Ag substituting for Rh at the Σ5 (310)[001] symmetric tilt grain boundary in CsCl-type RhAl, substituting for Rh 1.3 Å from the boundary plane, one solute atom per 0.84 nm² | r2SCAN meta-GGA (remark: not checked against measurements) | E_seg vs. substitutional solute in bulk RhAl (E_seg < 0: segregation favored): -1.45 eV
amorphous Ga₂O₃, O atom (bonded to 3 Ga; 3.68 Å from the defect) (the higher in coupling of 2 such) at an O vacancy (charge 0; the missing O was bonded to 4 Ga; nearest metals Ga at 2.0 Å, Ga at 2.1 Å, Ga at 2.3 Å, Ga at 2.3 Å and Ga at 3.1 Å) | LAK on r2SCAN geometries (remark: such values missed their lab check; a learned potential made the glass) | ¹⁷O quadrupolar coupling constant C_Q: 5.16 MHz
Be-Zr co-doped wurtzite AlN with 4.17% Be and 4.17% Zr on the cation sites, cell relaxed to zero stress, single Al₄₄Be₂Zr₂N₄₈ SQS, lowest-energy polarization inversion path found with no imposed uniformity, 48 f.u. | DFT-LDA (remark: not checked against measurements) | ΔE_sw (switching barrier): 83.2 meV per formula unit
individual N atom on the (100) surface of Nb | r2SCAN+rVV10 (remark: this method missed its lab check on barriers; the program warned about an electronic state) | hopping barrier along the easiest diffusion direction: 1.703 eV
gas-phase oxidative addition of HBr at Rh(C₂H₄)₂(acac) to form RhH(C₂H₄)₂(acac)Br, acac: acetylacetonate | ωB97M-V//ωB97X-D3(BJ) (remark: this method missed its lab check on transition metals' reaction enthalpies) | ΔH_r(T = 298 K): -18.3 kJ mol⁻¹ | ΔG of reaction at 100 °C and 1 bar: 30.6 kJ mol⁻¹ | ΔG of reaction at 200 °C and 1 bar: 44.0 kJ mol⁻¹ | ΔG of reaction at 300 °C and 1 bar: 57.3 kJ mol⁻¹ | ΔG of reaction at 400 °C and 1 bar: 70.6 kJ mol⁻¹
ordered Hf₀.₅Zr₀.₅O₂ (space group No. 2), Co replacing Hf, ordered alloy, at the chemical-potential limit that minimizes the defect formation energy, μ_Co = -1.77 eV and μ_Hf = -9.21 eV referenced to the elements | r2SCAN with HSE06 band edges (remark: the defect may not keep this charge in a larger cell; an unsure finite-size correction; not checked against measurements) | formation energy at the VBM for charge state -4: 17.65 eV | formation energy at the VBM for charge state -5: 23.41 eV
amorphous 2:1:3 indium-gallium-zinc oxide, In atom (with a share of the trapped electrons; neighbours O at 2.13, 2.19, 2.23 and 2.29 Å; nearest metal In at 3.00 Å; 3.57 Å from the defect) at interstitial H (charge -1; as a hydroxyl; nearest metals Zn at 2.3 Å, Zn at 2.4 Å, Ga at 2.7 Å, Zn at 2.9 Å and Ga at 3.0 Å) | r2SCAN meta-GGA (remark: such values missed their lab check, which had only other elements; a learned potential made the glass; it may ionize in a larger cell; metals trap two of the electrons, and in HSE06 such forms are almost never as stable as charge +1; the sign means little, as η is near 1) | ¹¹⁵In quadrupolar coupling constant C_Q: -165 MHz | asymmetry parameter of the nuclear quadrupole interaction: 0.93
5-atom Zn cluster on bare β-Si₃N₄(0001), unreacted adsorbed state | r2SCAN+rVV10 (remark: this method missed its lab check; the surface is metastable, as it has a lower form) | relative energy of the upright or heaped isomer with respect to the flat-lying isomer: 0.58 eV